Computed values

| Compound | Space group | Case | Method | Mean of the two principal surface stresses (tension positive) [N/m] |
|---|---|---|---|---|
| Pb3La5 (10-11) | P63/mcm, No. 193 | terminated by La over Pb | DFT (r2SCAN) | 0.9 |
| PdVTi2 (101) | P4/mmm, No. 123 | terminated by a half-occupied layer of V over Ti | DFT (r2SCAN) | 1.5 |
| NiAs-type niobium monosulfide (10-10) | P63/mmc, No. 194 | terminated by S over 2 Nb | DFT (r2SCAN) | -0.4 |
| Ba5As4 (100) | Cmce, No. 64 | terminated by As over 2 Ba | r2SCAN+rVV10 | 0.2 |
| Pt5Mn (110) | C2/m, No. 12 | terminated by a half-occupied layer of Mn over Pt | DFT (r2SCAN) | 2.2 |
| SnRu2Sc3 (100) | P4/mmm, No. 123 | terminated by a half-occupied layer of Sc over Ru2Sn | DFT (r2SCAN) | 2.1 |
| β-Mn2V2O7 | C2/m | (111) surface, ending in O over O | r2SCAN+U | 0.5 |
| AuPt2Sc3 (001) | P4/mmm, No. 123 | terminated by a half-occupied layer of Au over Sc | DFT (r2SCAN) | 1.2 |
| ZrP2S8 (001) | P-4n2, No. 118 | terminated by a half-occupied layer of S over P | r2SCAN+rVV10 | 0.0 |
| In2BiTe4 (101) | P4/nnc, No. 126 | terminated by a half-occupied layer of Te over a half-occupied layer of In, a half-occupied layer of Te and Te | r2SCAN+rVV10 | 0.0 |
| HgC4N3H5Cl2 (011) | P21/m, No. 11 | terminated by a half-occupied layer of Hg over H | r2SCAN+rVV10 | 0.1 |
| La5Pt2 | C2/c | (001) surface, ending in LaPt over La | DFT (r2SCAN) | 0.9 |
| antiperovskite MgCo3C | Pm-3m | (110) surface, ending in half a plane of Co over MgCoC | DFT (r2SCAN) | 1.4 |
| CaSr4Te5 (112) | I4/mmm, No. 139 | terminated by a half-occupied layer of CaTe over SrTe | r2SCAN+rVV10 | 0.5 |
| C49 TiSi2 | Cmcm | (001) surface, ending in half a plane of TiSi2 over TiSi2 | DFT (r2SCAN) | 2.1 |
| GaMnSe3 (102) | Pnma, No. 62 | terminated by Se over Se | DFT (r2SCAN) | 0.6 |
| Sn2CuZr (100) | P4/nmm, No. 129 | terminated by Sn2CuZr over Sn2CuZr | DFT (r2SCAN) | 1.6 |
| MgHfZn4 | P6/mmm | (10-12) surface, ending in Zn over Zn and MgHf | DFT (r2SCAN) | 1.1 |
| Sn2NiCa2 (20-1) | C2/m, No. 12 | terminated by Ca over Ca and Sn | DFT (r2SCAN) | 0.5 |
| PbC2O4·2H2O (011) | Pnma, No. 62 | terminated by H (out of OH) over O (out of OH) and H | r2SCAN+rVV10 | 0.4 |
| LiAlCl4 | P21/c | (100) surface, ending in Cl over Li | DFT (r2SCAN) | 0.0 |
| InSc3S (100) | Pnma, No. 62 | terminated by Sc over In | DFT (r2SCAN) | 0.9 |
| RuPr3I3 (100) | P21/m, No. 11 | terminated by I over I and Pr | r2SCAN+rVV10 | 0.1 |
| GaInCa2N2 (100) | P4mm, No. 99 | terminated by a half-occupied layer of CaGaN over CaInN | DFT (r2SCAN) | 0.4 |
| C20H26O16Zn2 (001) | P-1, No. 2 | terminated by 2 H over O | r2SCAN+rVV10 | 0.1 |
| Ti5N2 | C2/c | (001) surface, ending in Ti over Ti and N | DFT (r2SCAN) | 0.6 |
| Ti2Hf2N3 (001) | C2/m, No. 12 | terminated by Ti over N | DFT (r2SCAN) | 2.2 |
| MnVAs (110) | P4/nmm, No. 129 | terminated by a half-occupied layer of V over MnAs | DFT (r2SCAN) | 1.0 |
| YCa3Se4 (201) | Cmmm, No. 65 | terminated by YCa3Se4 over YCa3Se4 | r2SCAN+rVV10 | 1.0 |
| Co2MgSi (001) | P4/mmm, No. 123 | terminated by a half-occupied layer of Mg over Co | DFT (r2SCAN) | 4.1 |
| pyrite-type platinum diantimonide (110) | Pa-3, No. 205 | terminated by a half-occupied layer of Sb over PtSb | DFT (r2SCAN) | 0.1 |
| D0c AlPt3 (101) | - | terminated by Pt over PtAl | DFT (r2SCAN) | 2.9 |